Computed values

r2SCAN+rVV10 run on 16-formula-unit wurtzite CaO supercell with 1 Zn_Ca, relaxed to zero stress, space group Pm (remark: not checked against measurements; the wurtzite cell's phonons weren't tested) finished: mean bond distance around Ca = 2.311 Å, effective number of nearest neighbors around Ca = 4.9, mean bond distance around Zn = 2.106 Å, effective number of nearest neighbors around Zn = 4
r2SCAN+rVV10 run on perovskite CaTiO3 with 1 K for Ca and 1 Nb for Ti per 8 formula units, stress-free P1 structure, one SQS configuration (remark: not checked against measurements) finished: mean bond distance around Ca = 2.490 Å, shortest Ca–X bond (X = any bonded atom) = 2.333 Å, effective number of nearest neighbors around Ca = 8, largest Ca displacement magnitude u_max from ideal positions = 0.31 Å, mean bond distance around K = 2.693 Å, shortest K–X bond (X = any bonded atom) = 2.491 Å